First-principles data

| Crystal | Symmetry | System | Method | Magnetic moment [μB per atom] |
|---|---|---|---|---|
| HfZr3Co4Pt4In4 | P-43m | spins up-up-down-down | r2SCAN | 0.0 |
| Zr3VS7Se | P3m1 | - | HSE06 | 0.1 |
| Au9Fe7 | I4/mmm | at the lattice parameters of Fe7Pd9 | HSE06 | 0.2 |
| CoFe2B2 | Immm | at 5 GPa | N12 | 0.7 |
| LiEuP | P6_3/mmc | - | PBEsol | 2.3 |
| Co4NbSc3 | P4/mmm | - | PBEsol | 0.2 |
| Fe2Na2OSe2 | I4/mmm | spin spiral, turn angle 90° | LDA | 0.0 |
| FeNa2Br4 | Cmmm | spin-parallel state | HLE17 | 0.6 |